DFT results

Compound & Space group & Method & E$_{f}$ [eV per atom] & measured \\
\hline
Ba2HfO4 & I4/mmm & r2SCAN & -3.4 & - \\
2H-copper scandium oxide & P6$_{3}$/mmc & HSEsol & -2.6 & - \\
In1 Li1 Mg1 & P6$_{3}$/mmc & r2SCAN+rVV10 & -0.2 & - \\
As1 S3 Y4 & Pm$\bar{3}$m & r2SCAN & -2.2 & - \\
Ca1 O3 Zn2 & Immm & r2SCAN & -2.1 & - \\
Co8 Li1 O16 & P$\bar{1}$ & r2SCAN+U+rVV10 & -1.0 & - \\
famatinite-type Cu$_{3}$SbSe$_{4}$ & - & r2SCAN+rVV10 & -0.2 & formation enthalpy -178.6 kJ/mol, or -0.2314 eV/atom (298 K, EMF) \\
MgCN$_{2}$ (magnesium cyanamide) & R$\bar{3}$m & HSE06 & -0.6 & formation enthalpy -60.3 kcal/mol, or -0.654 eV/atom (298 K) \\
S1 Sb3 Sc4 & Cmmm & PBEsol & -1.2 & - \\
Ga4 Ni3 Rh1 & P4/mmm & r2SCAN & -0.4 & - \\
Gd4 Na1 S5 & Immm & r2SCAN & -2.2 & - \\
Cd1 Na1 S3 Sb1 & C2/c & r2SCAN+rVV10 & -0.8 & - \\